Computed values

ZnEt2 adsorbed on Ir(111), with a quarter layer of O in fcc hollows (2×2) (coverage 0.98 per nm², reacted: split into ZnC2H5 (on Ir) and C2H5 (on Ir), 1 Zn-C bond opened) was studied in vdW-DF2, where its shortest bond from adsorbate C to surface Ir equals 2.20 Å.